Task: estimate the DFT-PBEsol result for the band of the antisymmetric deformation of CH3 bonded to Hf (2 modes per cell) at the reacting site after the step O-H* + HfCp2Me2 → O-Hf(C5H5)2Me* + CH4 on α-cristobalite SiO2(101) slab bearing 4.9 single silanols (≡Si-OH) per square nanometer of surface (1.6 nm² surface cell) (remark: not checked against measurements; the product may have lower forms).
Answer: I_IR per cell (E ⊥ surface) 3.7 km/mol

Task: estimate the DFT-PBEsol result for the band of the antisymmetric Mo-F stretch of F bonded to Mo (one mode per cell) at the reacting site before the step O-MoF5* + H2O → O-MoF4(OH)* + HF (earlier: MoF6 binds at O-H and loses F as HF) on hydroxylated m-HfO2(-111) with 2.3 terminal and 2.3 bridging OH groups per nm² (1.3 nm² surface cell) (remark: not checked against measurements; other bonds also changed, which the equation doesn't show).
Answer: I_IR per cell (E ⊥ surface) 0.0 km/mol